| Crystal | Method | Remark | n-type SBH [eV] | p-type SBH [eV] | expt. |
|---|---|---|---|---|---|
| MgEr/InAlP2 (110) contact | r2SCAN with HSE06 band edges | this method failed its lab check; 4f levels left out | 0.96 | 1.27 | - |
| Os/CdS (10-10) contact | r2SCAN with HSE06 band edges | this method failed a lab check: a barrier's change between two contacts on one III–V crystal; this method failed a lab check: a barrier's change between two nitrides or other such compounds on Si or Ge | 0.00 | 2.16 | Os on CdS: Schottky barrier for electrons = 0.53 eV (300 K, n-type, highest reported value) |
| MoP/H-terminated diamond (110) contact | r2SCAN with HSE06 band edges | this method failed its lab check | 4.92 | 0.38 | - |
| hexagonal Ti2AlC (0001) on monoclinic HfZrO4 (001) [ferroelectric hafnia (100)] | r2SCAN+rVV10 with HSE06 band edges | this method failed a lab check: a barrier's change between two metals on one substrate | 0.86 | 4.86 | - |
| Hf2Au on 3C-SiC(001) | r2SCAN with HSE06 band edges | this method failed its lab check | 0.33 | 1.89 | - |
| Im-3m Ta(110) on R-3c LaAlO3(10-14) | r2SCAN+rVV10 with HSE06 band edges | this method failed a lab check: a barrier's change between two metals on one substrate | 0.92 | 4.32 | - |
| hexagonal TaB2 (10-12) on PbFCl-type BaHBr (001) | r2SCAN+rVV10 with HSE06 band edges | this method failed a lab check: a barrier's change between two metals on one substrate | 1.59 | 2.49 | - |
| orthorhombic MoP2 (021) on monoclinic ZnSiO3 (110) | r2SCAN+rVV10 with HSE06 band edges | this method failed a lab check: a barrier's change between two metals on one substrate | 2.58 | 2.97 | - |
| cubic LuS (100) on orthorhombic GeAsSe (001) | r2SCAN+rVV10 with HSE06 band edges | this method failed a lab check: a barrier's change between two metals on one substrate | 0.52 | 1.76 | - |
| ScGa/AlGaAs2 (001) contact | r2SCAN with HSE06 band edges | this method failed its lab check | 0.78 | 0.96 | - |
| Lu5Si3 on AlN(000-1) | r2SCAN with HSE06 band edges | this method failed its lab check | 2.26 | 3.35 | - |
| NbNi3 on ZnO(0001) | r2SCAN with HSE06 band edges | this method failed its lab check | -0.38 | 2.88 | - |
| Rh2P/c-BN (001) contact | r2SCAN with HSE06 band edges | this method failed its lab check | 3.82 | 1.96 | - |
| Y5Si3 on InAs(001) | r2SCAN with HSE06 band edges | this method failed its lab check | -0.76 | 1.01 | - |
| monoclinic Pt6Si5 (001) on tetragonal Zr3GeO8 (101) | r2SCAN+rVV10 with HSE06 band edges | this method failed a lab check: a barrier's change between two metals on one substrate | 1.55 | 4.17 | - |
| V3Ir on InAs(110) | r2SCAN with HSE06 band edges | this method failed its lab check | -0.19 | 0.44 | - |